Calculated properties

| Compound | Symmetry | Case | Functional | Result |
|---|---|---|---|---|
| delta-germanium disulfide | - | Sb_Ge | HSE06 hybrid DFT | (+/0) level relative to the valence band maximum 1.86 eV; (+/0) level's depth below the conduction band minimum 1.49 eV; (0/−) level relative to the valence band maximum 2.08 eV; (0/−) level's depth below the conduction band minimum 1.28 eV |
| Hg3CdS4 | I-42m, #121 | La_Hg, crystallographic site 4d, (x, y, z) = (0, 0.5, 0.25) | DD-RSH-CAM | (+/0) level relative to the valence band maximum 0.99 eV; (+/0) level's depth below the conduction band minimum 0.00 eV |
| P2Te2O9 | Cc, #9 | O_i | r²SCAN with HSE06 band edges | (+/0) level relative to the valence band maximum 0.84 eV; (+/0) level's depth below the conduction band minimum 4.23 eV; (0/2−) level relative to the valence band maximum 2.73 eV; (0/2−) level's depth below the conduction band minimum 2.35 eV |
| alpha-V2O5 | Pmmn | Ti on V's site | r²SCAN+rVV10 with HSE06 band edges | (2+/+) level relative to the valence band maximum 1.28 eV; (2+/+) level's depth below the conduction band minimum 1.99 eV; (+/−) level relative to the valence band maximum 1.52 eV; (+/−) level's depth below the conduction band minimum 1.74 eV |